First-principles data

tetragonal LaCo2B2C (I4/mmm), no spin by r²SCAN -> theoretical density 7.01 g/cm³, E_coh per atom 5.84 eV per atom, N(EF) 0.71 per eV per atom
NaInSnO4 (Pnma) by HSE06 -> calculated VBM–CBM gap 2.82 eV
Sr2CoMnO6 (Fm-3m) by r2SCAN+U -> largest atomic magnetic moment 2.77 μ_B, magnetisation μ0M 0.73 T, Fermi-level spin polarization magnitude 34 %, energy of the lowest non-ferromagnetic order relative to the ferromagnetic state 24 meV per magnetic atom
rhombohedral Zr2CCl2 (R-3m) by vdW-DF3-opt2 -> formation enthalpy -1.69 eV per atom
RbKNb2N4 (Pbca), Zr on Nb's site by r2SCAN, against HSE06's band edges -> donor ionization energy 2.73 eV, acceptor energy level EA measured from the top of the valence band 0.35 eV, depth of the defect's deepest level from the nearer band edge 0.35 eV
tetragonal rubidium iridium germanide RbIr2Ge2 (I4/mmm) by r²SCAN -> formation enthalpy -0.32 eV per atom
orthorhombic lanthanum yttrium gallium oxide La2YGaO6 (Cmc2_1) by r²SCAN -> theoretical density 5.91 g/cm³, energy relative to the most stable decomposition products 18 meV per atom, E_coh per atom 6.55 eV per atom
Sn in Si(001) in the presence of F (Δμ = −0.19 eV) by r²SCAN -> Δμ at which the surface clears -0.673 eV, average surface stress 0.299 N/m, distance in chemical potential to a phase boundary 0.022 eV, segregation energy E_seg -0.0781 eV
orthorhombic cesium hafnium oxide Cs2HfO3 (Cmce) by HSE06 -> magnetic moment per atom 0.00 Bohr magnetons per atom
trigonal lead metaantimonate (P-31m) by r2SCAN+rVV10 -> conduction-band density of states effective mass 0.44 m_0, smallest principal value of the conduction-band effective mass tensor 0.39 m_0, electron effective mass in the heaviest direction 0.60 m_0, energy separation to the next conduction band at the CBM 3.13 eV, density of states effective mass of holes mdh 1.16 m_0, hole effective mass in the lightest direction 0.52 m_0
trigonal lithium yttrium telluride LiYTe2 (P3m1), H at an interstitial site (H(i)) by r2SCAN+rVV10, against HSE06's band edges -> donor ionization energy 1.14 eV, interstitial hydrogen acceptor energy EA − EV 0.87 eV, depth of the defect's deepest level from the nearer band edge 0.87 eV
PbAuSe3 (I4/mcm), (101) surface by r2SCAN+rVV10 (remark: perhaps lowered by a distortion) -> surface formation energy 0.45 J/m²